Q: What does r²SCAN+U give for F₆GeNi (P3̄1c)?
A: The mean Bader charge (Ni) is 1.56 e, the mean Bader charge (Ge) is 2.82 e and the mean Bader charge (F) is -0.73 e.

Q: What does r²SCAN+rVV10 give for Eu₂CdAs₂ (europium cadmium arsenide) (Cmc2₁)?
A: The mean Bader charge (Eu) is 1.33 e, the mean Bader charge (Cd) is 0.24 e and the mean Bader charge (As) is -1.44 e.

Q: What does r²SCAN give for intermetallic Zr₂Cu₃Ga (Fmmm)?
A: The mean Bader charge (Zr) is 1.41 e, the mean Bader charge (Cu) is -0.71 e and the mean Bader charge (Ga) is -0.68 e.

Task: estimate the r²SCAN+rVV10 result for C₉H₂₄Al₂N₂ (P2/c).
Answer: mean Bader charge (N) -1.23 e, mean Bader charge (H) 0.01 e, mean Bader charge (Al) 2.38 e and mean Bader charge (C) -0.28 e

Task: estimate the r²SCAN result for intermetallic PdAg₄Au₄ (I4/mmm).
Answer: mean Bader charge (Pd) -0.09 e, mean Bader charge (Ag) 0.21 e and mean Bader charge (Au) -0.19 e

Task: estimate the r²SCAN result for Y₂BeO₄ (yttrium beryllium oxide) (Pnma).
Answer: mean Bader charge (Y) 2.24 e, mean Bader charge (Be) 1.74 e and mean Bader charge (O) -1.56 e

Q: What does r²SCAN give for VIr3In2 (P4/mmm)?
A: The mean Bader charge (V) is 1.34 e, the mean Bader charge (Ir) is -0.98 e and the mean Bader charge (In) is 0.80 e.

Q: What does r²SCAN give for intermetallic SrCo₂In₉ (P6/mmm)?
A: The mean Bader charge (Sr) is 1.43 e, the mean Bader charge (Co) is -0.54 e and the mean Bader charge (In) is -0.04 e.